Computed values

## ordered PbS0.25Se0.5Te0.25 in No. 8, biaxial ε∥ = +0.75%, (100) plane
DFT (PBEsol) results
longest Se bond length in the first coordination shell: 3.105 angstrom
out-of-plane strain normal to (100): -0.832 %

## ordered NiAs0.5Sb0.5 in No. 8
LAK results
D(E) averaged from about 0.4 eV below to about 0.4 eV above EF: 0.424 states/eV per atom

## Zr2Ag in No. 139
DFT (PBE) results
D(E) averaged from about 0.2 eV below to about 0.2 eV above EF: 0.632 states/eV per atom
mean Fermi velocity ⟨vF⟩: 4.044 10⁵ m/s

## PdPtSi2 in No. 31, biaxial ε∥ = +1%, (010) plane
TPSS results
D(E) averaged from about 0.2 eV below to about 0.2 eV above EF: 0.274 states/eV per atom